DFT results

| compound | symmetry | system | method | remark | result |
|---|---|---|---|---|---|
| Fe<sub>5</sub>Co<sub>6</sub>Si<sub>4</sub> | P-4m2 | - | r²SCAN | - | maximum on-site magnetic moment 2.96 μ_B; μ_0M_s 1.38 T; abs((N_↑ − N_↓)/(N_↑ + N_↓)) at E<sub>F</sub> 88 %; energy advantage of parallel spin alignment over the best alternative arrangement 105 meV per magnetic atom |
| La<sub>3</sub>O<sub>4</sub> | P-3m1 | - | r²SCAN | the magnetic order is undecided | magnetization M 0.14 Bohr magnetons per atom |
| YBiCo₂Se₅ | No. 129 | - | r2SCAN+rVV10 | - | formation energy -0.65 eV per atom |
| Ti<sub>4</sub>NbAl | Cmmm | - | r²SCAN | - | D<sub>calc</sub> 5.08 g/cm³; ΔE vs. competing phases 43 meV atom⁻¹; E<sub>coh</sub> per atom 4.95 eV per atom; total DOS at the Fermi energy 0.77 per eV per atom |
| BiZn<sub>23</sub>Fe<sub>3</sub>O<sub>30</sub> | Cm | - | r2SCAN+U | - | formation energy -1.64 eV per atom |
| BaLa<sub>3</sub>Y<sub>2</sub>ScHfO<sub>12</sub> | P-1 | (21-2) slab | r²SCAN | - | ionization potential 5.61 eV |
| Ag<sub>5</sub>H<sub>2</sub>F<sub>12</sub> | P2<sub>1</sub>/c | - | r²SCAN | the magnetic order is undecided | magnetization M 0.05 Bohr magnetons per atom |
| Cd<sub>2</sub>Sc<sub>2</sub>O<sub>5</sub> | C2/m | - | r2SCAN+rVV10 | - | magnetization M 0.00 Bohr magnetons per atom |